hydroxylated monoclinic HfO<sub>2</sub>(-111) surface with 2.3 terminal and 2.3 bridging OH groups per nm², reaction O-[C3H9Si]* + Hf(NMe2)4 → O-Hf(NMe2)3* + [C3H9Si]NMe2 (Hf(NMe2)4 = tetrakis(dimethylamido)hafnium) at a full inhibitor layer of (dimethylamino)trimethylsilane (bound by SiMe3(NMe2) + H* → SiC3H9* + C2H7N; 3.1 per nm²), 1.31 nm² slab cell, gas phase at 10 Pa | transition-state theory on HSE06-D3(BJ)//r2SCAN+rVV10 (remark: not checked against measurements; from a constrained structure, not a true saddle; with estimated vibrations) | Arrhenius activation energy for reaction from the adsorbed state (250 °C) 3.59 eV | log10[k(250 °C)/s⁻¹] for the adsorbed precursor state reacting -28.0 | log10 γ (γ = reaction probability per collision) at 250 °C -41.0
methylated a-SiO<sub>2</sub> representing SiOCH, with surface densities of 2.8 nm⁻² for Si-CH<sub>3</sub> and 1.4 nm⁻² for OH, reaction Ru(tmm)(CO)3 → Ru(tmm)(CO)2* + CO (Ru(tmm)(CO)3 = tricarbonyl(trimethylenemethane)ruthenium) at a full inhibitor layer of 1,3-diisopropylimidazol-2-ylidene (bound by IiPr + H* → C9H17N2*; 0.7 per nm²), 1.45 nm² slab cell, gas phase at 10 Pa | transition-state theory on r2SCAN+rVV10 (remark: not checked against measurements; from a constrained structure, not a true saddle; one patch of a glass that a learned potential made; the slab may have a lower form; with estimated vibrations) | log10 of net reaction events per site per second at 150 °C, disregarding competing reactions -25.1 | log10 of net reaction events per site per second at 250 °C, disregarding competing reactions -20.4 | log10 of net reaction events per site per second at 350 °C, disregarding competing reactions -17.2
clean W(110), reaction HfCl4 → HfCl3* + Cl* at a full inhibitor layer of phenol (bound by phenol → C6H5O* + ½ H2; 2.7 per nm²), less one molecule per cell,, 1.48 nm² surface unit cell | r2SCAN+rVV10 (remark: not checked against measurements) | E<sub>TS</sub> relative to the separated reactants -1.93 eV | barrier height measured from the adsorbed state 0.80 eV | change in transition-state energy due to the inhibitor (inhibited − uninhibited, most favorable site on each) 1.09 eV | reaction energy with the products still adsorbed, referenced to the separated reactants -2.27 eV
clean Cu(111), H2 adsorbed on a full inhibitor layer of 1,3-dimethylimidazol-2-ylidene (bound by IMe → C5H7N2* + ½ H2; 3.4 per nm²), 1.48 nm² surface unit cell | r2SCAN+rVV10 | dipole moment change per cell upon adsorption (positive end outward = positive) -0.01 e Å | ΔWF upon adsorption 0.02 eV | ZPE correction to E<sub>ads</sub> 0.04 eV | harmonic ΔS of adsorption at 250 °C and 1 bar -63 J/(mol K)
clean Ru(0001), reaction [C6H17N2Si]* + Ru(acac)2(CO)2 → [C6H17N2Si]Ru(acac)2(CO)* + CO (Ru(acac)2(CO)2 = bis(acetylacetonato)dicarbonylruthenium) at a full inhibitor layer of bis(dimethylamino)dimethylsilane (bound by SiMe2(NMe2)2 → SiC6H17N2* + ½ H2; 1.9 per nm²), 1.57 nm² slab cell, gas phase at 10 Pa | transition-state theory on r2SCAN+rVV10 (remark: not checked against measurements; from a constrained structure, not a true saddle; with estimated vibrations) | log10 of net reaction events per site per second at 150 °C, disregarding competing reactions -18.1 | log10 of net reaction events per site per second at 250 °C, disregarding competing reactions -15.3 | log10 of net reaction events per site per second at 350 °C, disregarding competing reactions -13.4
2×1 reconstruction of Si(100) with one NH<sub>2</sub> and one H coadsorbed on each dimer and NH<sub>2</sub> at the same end of every dimer in a row, reaction N-H* + Hf(MeCp)2Me(OMe) → N-Hf(MeCp)2Me* + MeOH (Hf(MeCp)2Me(OMe) = methoxo(methyl)bis(methylcyclopentadienyl)hafnium), 1.18 nm² surface unit cell | rev-vdW-DF2//r2SCAN+rVV10 (remark: r2SCAN+rVV10 missed its lab check on barriers; a lower path may exist) | E<sub>TS</sub> relative to the separated reactants 0.37 eV
clean Mo(110), MoCl5 adsorbed on a full inhibitor layer of butyltrihydroxysilane (bound by Si(nBu)(OH)3 → SiC4H11O3* + ½ H2; 5.2 per nm²), less one molecule per cell,, 1.54 nm² surface unit cell | r2SCAN+rVV10 (remark: not checked against measurements; includes a rearrangement of the surface; the adsorbed precursor is ionized, so this holds only at about one per cell; the reference layer relaxed to a lower form) | molecular adsorption energy (negative if bound) -2.05 eV
amorphous WO<sub>3</sub>, OH coverage 4.1 nm⁻² (native WOx model), reaction O-H* + Ru(EtCp)2 → O-Ru(EtCp)* + EtCpH (Ru(EtCp)2 = bis(ethylcyclopentadienyl)ruthenium) at a full inhibitor layer of 3-hexyne (bound by hexyne + H* → C6H11*; 2.7 per nm²), less one molecule per cell,, 1.46 nm² surface unit cell | r2SCAN+rVV10 (remark: not checked against measurements; one patch of a glass that a learned potential made) | reaction energy with the products still adsorbed, referenced to the separated reactants 0.90 eV
a-Al<sub>2</sub>O<sub>3</sub> slab with 7.2 surface OH per nm², reaction O-[C3H9Si]* + ZnEt2 → O-ZnEt* + [C3H9Si]Et (ZnEt2 = diethylzinc) at a full inhibitor layer of (dimethylamino)trimethylsilane (bound by SiMe3(NMe2) + H* → SiC3H9* + C2H7N; 2.7 per nm²), less one molecule per cell,, 1.11 nm² slab cell, gas phase at 10 Pa | transition-state theory on optB88-vdW//r2SCAN+rVV10 (remark: not checked against measurements; one patch of a glass that a learned potential made; the slab has a lower form; with estimated vibrations) | log10[k(250 °C)/s⁻¹] for the adsorbed precursor state reacting -10.8
bare TiN(100) slab, full inhibitor layer of 2,2,6,6-tetramethyl-3,5-heptanedione (enol) (bound by Hthd → C11H19O2* + ½ H2), 1.7 molecules per nm² in a 1.78 nm² surface cell | r2SCAN+rVV10 | largest opening diameter after removal of the most weakly bound molecule 4.3 Å | covered area fraction (van der Waals spheres) 0.86 | diameter of the largest pinhole in the layer 2.7 Å | mean molecular height above the surface, measured to the topmost atom 5.9 Å
wz-CoO(0001) with 5.7 bridging OH nm⁻², as a model of the native oxide on cobalt, reaction [C4H10O3P]* + Ru(tmm)(CO)3 → [C4H10O3P]Ru(tmm)(CO)2* + CO (Ru(tmm)(CO)3 = tricarbonyl(trimethylenemethane)ruthenium) at a full inhibitor layer of butylphosphonic acid (bound by BuPO3H2 → PC4H10O3* + H*; 2.8 per nm²), 1.40 nm² surface unit cell | rev-vdW-DF2//r2SCAN+rVV10 (remark: not checked against measurements; an unconfirmed saddle; this method nearly closes the oxide's gap) | E<sub>TS</sub> relative to the separated reactants 1.33 eV | barrier height measured from the adsorbed state 1.85 eV
a-Si<sub>3</sub>N<sub>4</sub> with an areal density of 4.3 per nm² for NH<sub>2</sub> and 4.3 per nm² for NH, reaction CCTBA → Co2(CO)5(C6H10)* + CO (CCTBA = dicobalt hexacarbonyl tert-butylacetylene), 1.16 nm² surface unit cell | optB88-vdW//r2SCAN+rVV10 (remark: r2SCAN+rVV10 missed its lab check on barriers; a lower, reacted state exists; its edge-sharing tetrahedra may be unusually reactive; one patch of a glass that a learned potential made; the adsorbed and transition states count from slightly different forms of the surface; the reference surface relaxed to a lower form; the slab has a lower form) | barrier height measured from the adsorbed state 1.27 eV
hydrogen-passivated Si<sub>0.5</sub>Ge<sub>0.5</sub>(100)-(2×1) surface with a single H on every dimer atom, reaction Si-H* + MoCl5 → Si-MoCl4* + HCl, 1.22 nm² surface unit cell | r2SCAN+rVV10 (remark: one random arrangement of the alloy) | length of the new Mo-Si bond in the product 2.47 Å